Simulation summary

| crystal | space group | system | theory | remark | surface energy [J/m2] |
|---|---|---|---|---|---|
| NaCa3Bi2H | #71 | (100) slab, 9.2 Å slab | hybrid DFT (HSE06) | doubtful: it includes the strain energy of another functional's geometry | 0.82 |
| zinc-blende CdSe | - | (110) slab, 8.6 Å slab | DFT (r2SCAN) | - | 0.35 |